DFT results

baddeleyite-type hafnium oxide, Zr–Mg defect pair (Zr_Hf–Mg_Hf), charge -1, spin 1/2, about C1 symmetry, nucleus: Hf with 7 O at 2.04 to 2.23 Å, 2.23 Å from the atom with the most spin; HSE06 (remark: this charge is never the stable one; the isotropic part lacks core polarization); ¹⁷⁷Hf A-tensor eigenvalue of smallest magnitude -14.9 MHz; ¹⁷⁷Hf A-tensor eigenvalue of intermediate magnitude -15.7 MHz; ¹⁷⁷Hf HFC principal value A_ii (greatest in magnitude) -17.5 MHz